CdAlSbTe (R3m); GW (G₀W₀@r²SCAN); theoretical band gap: 2.00 eV
MgZn2O3 (Immm); r²SCAN shifted to the HSE06 gap; refractive index at 589 nm for light polarized along a: 1.95; real part of the refractive index for E ∥ b at 589 nm: 1.97; refractive index n in the crystallographic c direction at λ = 589 nm: 1.95
SrNiGe3 (I4mm); DFT (r2SCAN); reflectivity for light of wavelength 450 nm: 53 %; reflectivity for light of wavelength 550 nm: 55 %; reflectivity for light of wavelength 633 nm: 52 %; reflectivity for light of wavelength 650 nm: 52 %
HfPdAgZn (F-43m); DFT (r2SCAN); minimum Hf–Ag interatomic distance: 2.79 Å; minimum Hf–Pd interatomic distance: 2.79 Å; minimum Pd–Zn interatomic distance: 2.79 Å
RbLiFe2Cl6 (P1); hybrid DFT (HSE06); largest absolute integrated magnetization in any Fe atomic sphere: 3.52 Bohr magnetons
C30H22Co2N4O10 (P-1); r²SCAN+rVV10; bulk modulus divided by modulus of rigidity: 2.48; longitudinal wave velocity: 5.26 km s⁻¹; transverse speed of sound: 2.70 km s⁻¹; average sound velocity: 3.02 km s⁻¹; Debye temp.: 434 K; glass limit of κ_lat: 1.4 W/m·K
NaAuO (I4/mmm); r²SCAN shifted to the HSE06 gap + spin-orbit coupling; index of refraction at 589 nm for light polarized perpendicular to the c-axis: 2.52; refractive index n in the crystallographic c direction at λ = 589 nm: 2.24
ScHf3Ti2 (P-62m); DFT (r2SCAN); L*: 80; CIE a*: -1; b*: -1; C*ab: 1
La3ScSn2 (Immm); DFT (r2SCAN); minimum Sc–Sn interatomic distance: 3.20 Å; minimum La–Sn interatomic distance: 3.32 Å
Li2Ga3VO8 (P1); DFT (r2SCAN); main component Vzz of the EFG tensor at V: -1.80 ×10²¹ V/m²; ηQ(V): 0.90; absolute value of the nuclear quadrupole coupling constant of vanadium: 2.26 MHz; frequency of the uppermost V NQR line: 0.443 MHz
Mg4RuIrSi2 (P-6m2); DFT (r2SCAN) (remark: metallic, and in good metals electrons carry most of the heat); bulk modulus divided by modulus of rigidity: 1.67; longitudinal wave velocity: 5.86 km s⁻¹; transverse speed of sound: 3.38 km s⁻¹; average sound velocity: 3.75 km s⁻¹; Debye temp.: 437 K; glass limit of κ_lat: 1.1 W/m·K
Na2CeAcTe4 (P2/m); r²SCAN+rVV10; number of electrons in occupied 5s states per Te atom: 1.7; centre of gravity of the occupied Te 5s states with respect to the top of the valence band: -10.39 eV; number of electrons in occupied 5p states per Te atom: 4.7; centre of gravity of the occupied Te 5p states with respect to the top of the valence band: -1.99 eV